Simulation summary

At the DFT (r2SCAN) level, MoO₈WZr (#156) shows a no of 1.998 and a n (E ∥ c) of 1.850.
According to hybrid DFT (HSE06), BaCaMoO₆Sr (#216) has an electronic part of the relative permittivity (εel) of 4.12, an index of refraction of 2.03, an optical anisotropy Δn of 0.000, a sub-gap reflectivity R of 0.116 and an electronic dipole polarizability of 17.5 Å³ per formula unit.
At the r2SCAN with spin–orbit coupling level, mobile holes (h⁺) in BSe₃Tl₃ (#11) (remark: The undoped crystal's own electrons and holes change the coefficient by 10 μV/K or more up to 10¹⁸ per cm³ at 900 K, and the second set's often at heavier doping and lower temperature too. Those values hang on the gap, and on giving electrons and holes the same relaxation time. r2SCAN usually makes a gap too narrow. HSE06 gives these bands a gap of 1.10 eV) shows a thermopower at 900 K for a doping level of 1e+18 cm⁻³ of 452 uV/K, a thermopower at 900 K for a doping level of 1e+19 cm⁻³ of 433 uV/K, a thermopower at 900 K for a doping level of 1e+20 cm⁻³ of 245 uV/K and a thermopower at 900 K for a doping level of 1e+21 cm⁻³ of 98 uV/K.
According to r2SCAN+rVV10 and r2SCAN, BaOTeZn (#186) has a ν of the strongest IR band of 273 cm⁻¹, an absolute infrared intensity of the most intense band of 863 km/mol, a total integrated IR intensity of 1717 km/mol and an ωLO,max of 578 cm⁻¹.
At the DFT (r2SCAN) level, C₆Mn₂N₆Os (#162) shows a vibrational contribution to the free energy at 50 K of 103 meV/atom, a vibrational contribution to the free energy at 100 K of 101 meV/atom, a vibrational contribution to the free energy at 200 K of 92 meV/atom, a vibrational contribution to the free energy at 298 K of 76 meV/atom, a vibrational contribution to the free energy at 600 K of -6 meV/atom and a vibrational contribution to the free energy at 1000 K of -164 meV/atom.
According to DFT (r2SCAN), AsFeNTh (#129) has a net spin moment of 0.00 μB per atom.
According to HSE06 with spin–orbit coupling, electrons in Hg2CdTe2S (Cmc21) has a thermopower at room temperature for a doping level of 1e+18 cm⁻³ of -137 uV/K and a thermopower at room temperature for a doping level of 1e+19 cm⁻³ of -44 uV/K.
According to HSE06 with spin–orbit coupling, As₂Se₃ (#164) has an intrinsic a-axis thermopower at 600 K of -368 uV/K, an intrinsic a-axis thermopower at 900 K of -221 uV/K, an intrinsic c-axis thermopower at 600 K of 280 uV/K and an intrinsic c-axis thermopower at 900 K of 151 uV/K.